| crystal | space group | case | functional | remark | result |
|---|---|---|---|---|---|
| gas-phase ion-pair formation e⁻ + TaCl4(NMe2) → TaCl4⁺ + NMe2⁻ + e⁻ | - | - | B2GP-PLYP-D3(BJ)//ωB97X-D3(BJ) | not checked against measurements | thermodynamic energy threshold E_thr at 0 K 10.02 eV |
| alpha-cristobalite SiO2 (101) surface carrying 4.9 × 10¹⁴ single silanols/cm² | - | band of the O-H stretch of hydrogen-bonded OH bonded to Hf and Si (one mode per cell) at the reacting site after the step O-H* + HfBr4 → O-HfBr3* + HBr, 1.6 nm² cell | r2SCAN+rVV10 | the product may have lower forms | d_avg of the bonds involved in the stretching mode 0.979 Å; k_∥ (Cartesian, interatomic, along the bond) 42.4 eV/Å²; d_HB(H···O) 2.11 Å |
| gaseous c-Si5H10 | - | name: cyclopentasilane | B2GP-PLYP-D3(BJ)//ωB97X-D3(BJ) | not checked against measurements | negative-ion vertical detachment energy 0.49 eV |
| gas-phase DI channel e⁻ + OsO3 → 2e⁻ + OsO2⁺ + O | - | - | r2SCAN-D4//ωB97X-D3(BJ) | not checked against measurements | thermodynamic energy threshold E_thr at 0 K 16.23 eV |
| gas-phase unimolecular decomposition of the CH2FCHF2 cation to CHF2CH2 + F⁺ | - | parent molecule: 1,1,2-trifluoroethane | ωB97M-V//ωB97X-D3(BJ) | not checked against measurements | energy of dissociation at 0 K 10.83 eV |
| β-phase Si3N4(0001) covered by 6.0 OH and 6.0 NH per nm² | - | reaction O-H* + MoCp2H2 → O-MoH(C5H5)2* + H2 (MoCp2H2 = bis(cyclopentadienyl)dihydridomolybdenum), 1.50 nm² cell | rev-vdW-DF2//r2SCAN+rVV10 | not checked against measurements; the slab has a lower form | reaction energy from the separated reactants to the adsorbed products -0.50 eV; reaction energy from the separated reactants to the separated products -0.43 eV; energy of desorption of the volatile product 0.07 eV |
| LiPt2 | Fd-3m, no. 227 | r2SCAN structure | PBEsol + Boltzmann transport with a constant mean free path | the same calculation in r2SCAN missed its lab check | effective carrier density derived from the magnitude of the averaged Hall coefficient at 295 K 3.75 ×10²² cm⁻³; carrier Hall mobility normalised to a mean free path of 1 nm at 295 K 1.32 cm2/V·s |
| the aqueous cleavage of the Si-O bond of Si(OH)2F-OSi(OH)3 (a cluster model of SiO2) by HF with H3PO4 | - | 3 further explicit waters, etchant at 1 mol/L, its parts already together, associative path | PBE0-D3(BJ)/SMD//B3LYP-D4 | this method missed its lab check | Gibbs free energy of the reactant complex relative to the separated reactants at 25 °C 8.5 kJ/mol; activation free energy ΔG‡ from the isolated reactants to TS1 at 25 °C (H transfer with formation of the Si-F bond) 40.3 kJ/mol; Gibbs free energy of the first intermediate (adduct) relative to the separated reactants at 25 °C 20.9 kJ/mol; TS2 free energy referenced to the free reactants (H-transfer step, T = 25 °C) 40.2 kJ/mol; relative Gibbs energy of the adduct INT2 (25 °C, separated reactants as zero) 37.4 kJ/mol; G_rel of the product complex (25 °C, reference: infinitely separated reactants) 5.8 kJ/mol |
| monoclinic HfO2 | P21/c | interstitial H next to interstitial N, charge +2 | r²SCAN | - | average Bader charge of 2 O atoms 2.9 Å from the defect center -1.35 e; average Bader charge of 2 Hf atoms 3.0 Å from the defect center 2.65 e; Hf Bader charge (one atom, 3.2 Å from the defect center) 2.65 e; O Bader charge (one atom, 3.3 Å from the defect center) -1.35 e; O Bader charge (one atom, 3.4 Å from the defect center) -1.35 e; Hf Bader charge (one atom, 3.8 Å from the defect center) 2.65 e |
| gas-phase DI channel e⁻ + AlFBr → 2e⁻ + AlBr⁺ + F | - | - | CCSD(T)//ωB97X-D3(BJ) | not checked against measurements | thermodynamic energy threshold E_thr at 0 K 13.72 eV |
| elementary step CH3CH(CH3)N* + * → CH3C(CH3)N* + H* on NiSi2(111) with Si termination | - | - | rev-vdW-DF2 | - | carbon-hydrogen distance in the activated complex (bond being broken) 1.42 Å; imaginary frequency of the transition state (magnitude, rigid slab) 822 cm^-1; Q_ads^TS (Bader, net) -1.19 e; ZPE difference between transition state and initial state -0.19 eV |
| bare Cu(111) surface relative to amorphous HfO2 with 6.7 OH nm⁻² | - | initial uptake of (cyclopentadienyl)tris(dimethylamido)hafnium after the inhibitor 3-hexyne (100 Pa; a layer with a one-molecule gap in each cell wherever it stays), precursor at 10 Pa | transition-state theory on rev-vdW-DF2//r2SCAN+rVV10 (no better than guessing on published processes) | this method missed its lab check on sticking probabilities; first steps on ideal surfaces, not a film's selectivity; one patch of a glass that a learned potential made; this approach missed its lab check on selectivity; uptake on Cu(111) is rough | log10 of the relative uptake rate on Cu(111) versus HfO2 at 150 °C -1.6; log10 of the relative uptake rate on Cu(111) versus HfO2 at 250 °C -8.5; log10 of the relative uptake rate on Cu(111) versus HfO2 at 350 °C -2.8 |
| intermediate complex in the ligand exchange IrF6 + SiH(CH3)3 → IrHF5 + SiF(CH3)3 in the gas phase | - | quartet, whose only reacting bonds are the old Ir-F and the new Si-F | ωB97M-V//ωB97X-D3(BJ) | not checked against measurements; strong spin-orbit coupling is left out | enthalpy minus the summed enthalpies of the isolated reactants, all at 298 K -110.6 kJ/mol |
| ligand substitution in aqueous medium ([NbO(OH)3(H2O)2] + C2H4O2 ⇄ [NbO(C2H3O2)(OH)2(H2O)] + 2 H2O) | - | ligand, in any protonation state: acetate | DLPNO-CCSD(T)/CBS//B3LYP-D4 plus ωB97M-V/SMD solvation with no outer waters | not checked against measurements, and ωB97M-V/SMD's mean absolute error on binding constants is 8.1 log units | log K_eq at 25 °C 4.0 |
| Al(N(CH3)2)2Cl* on Al-terminated Al3Ta(110) | - | - | rev-vdW-DF2 | this method missed its lab check on binding energies | G_ads (harmonic), 10 Pa, 200 °C -1.52 eV; G_ads (harmonic), 10 Pa, 300 °C -1.20 eV; G_ads (harmonic), 10 Pa, 400 °C -0.88 eV |
| rupture of the silicon–oxygen bond of the low-k organosilicate model compound Si(CH3)3-OSiH3 by the OH⁻ anion in an aqueous medium | - | 3 further explicit waters, etchant at 1 mol/L, associative path | B3LYP-D4/C-PCM | this method missed its lab check | ΔG at 25 °C from the lower to the upper of the two points defining the ωB97M-V barrier 84.5 kJ/mol |